| Compound | Case | Functional | Remark | Quadrupole coupling C_Q of ¹⁷O [MHz] |
|---|---|---|---|---|
| low-density a-InGaZnO4 model with ρ = 5.53 g·cm⁻³ | O atom (bonded to 1 In, 1 Ga and 1 Zn; 2.99 Å from the defect) at interstitial H (charge -1; as a hydroxyl; nearest metals Zn at 2.5 Å, Ga at 2.6 Å, In at 2.7 Å, Zn at 2.8 Å and Ga at 3.0 Å) | HSE06 on r2SCAN geometries | such values missed their lab check; a learned potential made the glass; the structure isn't a minimum in HSE06; metals trap two of the electrons, and in HSE06 such forms are almost never as stable as charge +1; includes a lasting rearrangement of the glass | 4.53 |